DFT results

RbAgO₂ [Cmcm, No. 63] was studied in r2SCAN+rVV10 (remark: doubtful: it relaxed to a cell whose proportions differ from the given one's by over 8%), where its formation energy equals -0.78 eV per atom. Within r2SCAN+SOC, Ti2PtCuAl2 [P-6m2] (remark: doubtful: it includes the strain energy of another functional's geometry) is found to have a formation energy of -0.64 eV per atom. Ge3SiC [Cm] was studied in optB88-vdW (remark: doubtful: it includes the strain energy of another functional's geometry), where its formation energy equals 0.37 eV per atom. Within WC, Zr₆N₆TeS₂ [P-31m, No. 162] (remark: doubtful: it includes the strain energy of another functional's geometry) is found to have a formation energy of -1.93 eV per atom.